According to PBEsol, the band of the torsion of CH3 bonded to N (one mode per cell) at the reacting site after the step N-H* + Hf(NEtMe)4 → N-Hf(NEtMe)3* + HNEtMe on NH₂-functionalized (101) face of α-cristobalite SiO₂ (4.9 groups/nm²) (A_cell = 1.6 nm²) (remark: such values missed their lab check in r2SCAN+rVV10; one of several forms of this termination; the product may have lower forms) has a harmonic wavenumber of 284 cm-1. At the r²SCAN molecular dynamics level, the recoil ejection of H from the surface of β-Si3N4(0001) with 6.0 Cl and 6.0 NH per nm² (H atom 1.01 Å below the topmost atom, with 1 H-N bond to the surface, recoil along the outward surface normal, 1.50 nm² cell, 0 K) (remark: not checked against measurements; from the kinematics of one elastic head-on hit from behind, so not a sputtering threshold) shows a minimum He ion energy to give the threshold recoil of 8.18 eV, a minimum Ne ion energy to give the threshold recoil of 29.0 eV, a minimum Ar ion energy to give the threshold recoil of 54.8 eV, a minimum Kr ion energy to give the threshold recoil of 112 eV, a minimum Xe ion energy to give the threshold recoil of 174 eV and a minimum electron energy to give the threshold recoil of 2.41 keV. According to LAK on r²SCAN geometries, an In atom (bonded to 6 O; 3.17 Å from the defect) at an O vacancy holding two H (charge +2; as one H on metal and a hydroxyl; the missing O was bonded to 2 In and 1 Zn; nearest metals In at 2.0 Å, In at 2.1 Å, Zn at 2.3 Å, In at 3.2 Å and Zn at 3.3 Å) in amorphous InGaZnO_x (In/Ga/Zn molar ratio 5/1/3) (remark: such values missed their lab check, which had only other elements; a learned potential made the glass) has a quadrupole coupling C_Q of ¹¹⁵In of 102 MHz. At the HSE06 level, the point defect Rhᵢ in monoclinic HfO₂ (M_tot = 1 μ_B at q = 0, M_tot = 0 μ_B at q = -1) (remark: one charge is never the lowest (negative U); one vibration describes it poorly; such values missed their lab check) shows a Huang Rhys factor (charge 0, from the geometry of charge -1) of 61, an effective phonon energy (charge 0, along the 0/-1 configuration coordinate) of 16 meV, a Huang Rhys factor (charge -1, from the geometry of charge 0) of 88 and an effective phonon energy (charge -1, along the 0/-1 configuration coordinate) of 19 meV.